{"compound": "Au_2/NH-TiN(111) (full NH layer on the next N sites)", "system": "lowest form found, unreacted with the surface", "method": "DFT (PBEsol)", "remark": "the same calculation in r2SCAN+rVV10 missed its lab check; an idealized termination", "energy per atom to break the cluster up completely into isolated adatoms on the surface [eV]": 0.33, "binding energy of one atom to the rest of the adsorbed cluster, relative to an isolated adatom (positive if bound) [eV]": 0.67, "excess energy per atom relative to the bulk metal [eV]": 1.67, "average binding energy per atom of the supported cluster, free-atom reference (positive = bound) [eV]": 2.06}